Simulation summary

1. orthorhombic Y2FeCo3Si4 (C222): DFT (r2SCAN) line resistivity at 8 nm linewidth and 300 K (square cross-section, r2SCAN) 16.0 μΩ-cm
2. Mg3Ti5N8 (R-3m): DFT (r2SCAN) magnetic moment 0.00 μB per atom
3. cubic Mo7Si (Pm-3), spin-orbit: if heavy: isotropic Eliashberg theory in r2SCAN superconducting critical temperature Tc from the isotropic Eliashberg equations 6.5 K
4. monoclinic Ca3Lu2Ta2Mo3O20 (C2/c): MPB, on r2SCAN with the gap of HSE06 shortest anomalous-dispersion wavelength λ_min of a waveguide 595 nm